First-principles data

a-InGaZnO$_4$ obtained at a quenching rate of 270 K ps⁻¹, In atom (with a share of the trapped electrons; neighbours O at 2.22, 2.32 and 2.52 Å; nearest metal Zn at 3.06 Å; 3.89 Å from the defect) at interstitial H (charge -1; as a hydroxyl; nearest metals Zn at 2.4 Å, Ga at 2.4 Å, Ga at 2.8 Å, Ga at 3.4 Å and Ga at 3.6 Å) by LAK ΔSCF on r2SCAN geometries (remark: not checked against measurements; a learned potential made the glass; metals trap two of the electrons, and in HSE06 such forms are almost never as stable as charge +1; includes a lasting rearrangement of the glass; without the cell's charged background, about 0.2 eV higher per unit of positive charge) → In 3d core-level shift (CLS) from the mean In binding energy in the pristine film -0.16 eV
amorphous indium gallium zinc oxide with an atomic ratio of In:Ga:Zn = 4:2:3, In atom (neighbours O at 2.15, 2.17, 2.27, 2.28 and 2.31 Å; H at 1.80 Å; nearest metal In at 3.04 Å; 1.8 Å from the defect) at interstitial H (charge -1; as H on metal; nearest metals In at 1.8 Å, Zn at 2.3 Å, In at 2.8 Å, Zn at 3.0 Å and Zn at 3.1 Å) by HSE06 ΔSCF on r2SCAN geometries (remark: not checked against measurements; a learned potential made the glass; usually not the lowest form at this charge; without the cell's charged background, about 0.2 eV higher per unit of positive charge) → In 3d core-level shift (CLS) from the mean In binding energy in the pristine film -0.12 eV
amorphous In$_2$O$_3$, In atom (neighbours O at 2.10, 2.25, 2.25, 2.26, 2.27 and 2.28 Å; nearest metal In at 3.19 Å), defect-free, quenched sample 3 by r2SCAN ΔSCF (remark: not checked against measurements; a learned potential made the glass) → In 3d core-level shift (CLS) from the mean In binding energy in the pristine film 0.16 eV
amorphous indium gallium zinc oxide with an atomic ratio of In:Ga:Zn = 2:1:1, In atom (neighbours O at 2.07, 2.09, 2.12, 2.15, 2.33 and 2.39 Å; nearest metal In at 3.33 Å; 2.85 Å from the defect) at interstitial H (charge +1; as a hydroxyl; nearest metals In at 2.6 Å, In at 2.8 Å, In at 2.8 Å, In at 3.0 Å and Ga at 3.1 Å) by r2SCAN ΔSCF (remark: not checked against measurements; a learned potential made the glass; without the cell's charged background, about 0.2 eV higher per unit of positive charge) → In 3d core-level shift (CLS) from the mean In binding energy in the pristine film -0.11 eV
amorphous indium gallium zinc oxide with an atomic ratio of In:Ga:Zn = 3:1:2, In atom (neighbours O at 2.12, 2.12, 2.14, 2.16 and 2.18 Å; nearest metal Zn at 3.00 Å), defect-free, quenched sample 7 by LAK ΔSCF on r2SCAN geometries (remark: not checked against measurements; a learned potential made the glass) → In 3d core-level shift (CLS) from the mean In binding energy in the pristine film -0.03 eV
HfO$_2$ on In$_3$GaZn$_2$O$_8$ (both amorphous), In atom (bonded to 4 O at 2.06 to 2.20 Å and 1 N at 2.20 Å; bonded to the added N; 3.1 Å into the amorphous In3GaZn2O8 from the interface) at N on O's site with added H (charge 0; 2.4 Å into the amorphous In3GaZn2O8 from the interface) in a stack by HSE06 ΔSCF (remark: atoms' shifts narrowly missed their lab check; one small model of the interface; a lower structure may be missing) → ΔBE (In 3d, same atom, with defect minus without) -0.16 eV
amorphous In-Ga-Zn oxide (In:Ga:Zn = 10:1:1), In atom (neighbours O at 2.12, 2.13, 2.15, 2.18, 2.29 and 2.31 Å; nearest metal In at 3.11 Å; 2.67 Å from the defect) at interstitial H (charge +1; as a hydroxyl; nearest metals In at 2.6 Å, In at 2.7 Å, In at 2.8 Å, Ga at 3.0 Å and In at 3.2 Å) by HSE06 ΔSCF on r2SCAN geometries (remark: not checked against measurements; a learned potential made the glass; without the cell's charged background, about 0.2 eV higher per unit of positive charge) → In 3d core-level shift (CLS) from the mean In binding energy in the pristine film -0.04 eV
SiO$_2$ on InGaZnO$_4$ (both amorphous), In atom (bonded to 5 O at 1.98 to 2.43 Å; 3.3 Å from the defect's centre; 0.7 Å into the amorphous SiO2 from the interface) at an O vacancy (charge 0; 1.3 Å into the amorphous InGaZnO4 from the interface) in a stack by HSE06 ΔSCF (remark: atoms' shifts narrowly missed their lab check; one small model of the interface; includes a wider rearrangement of the stack) → ΔBE (In 3d, same atom, with defect minus without) 0.51 eV
In-Ga-O in the amorphous phase (In:Ga at. ratio 1:1), In atom (neighbours O at 2.10, 2.10, 2.11, 2.12 and 2.15 Å; nearest metal In at 3.12 Å), defect-free, quenched sample 2 by LAK ΔSCF on r2SCAN geometries (remark: not checked against measurements; a learned potential made the glass) → In 3d core-level shift (CLS) from the mean In binding energy in the pristine film 0.14 eV